Calculated properties

With DFT-r2SCAN, we obtain for Ta$_{19}$C$_{20}$ (space group I4/m) a mass density of 13.83 g cm⁻³, an energy above the lowest-energy combination of other phases of 52 meV atom⁻¹, an E$_{coh}$ of 8.36 eV per atom and a Fermi-level density of states of 0.26 per eV per atom.

Calculations on Cs$_{6}$AgI$_{5}$ (space group P-3m1) with r2SCAN+rVV10 yield a modulus of elasticity in shear of 9 GPa and an elastic modulus of 21 GPa.

With DFT-r2SCAN, we obtain for Y$_{2}$ThNi$_{9}$ (space group R-3m) a modulus of elasticity in shear of 57 GPa and an elastic modulus of 151 GPa.

Calculations on the (100) surface of Tm3Al5O12 (space group Pm) with DFT-r2SCAN yield a specific surface energy of 1.64 J/m2.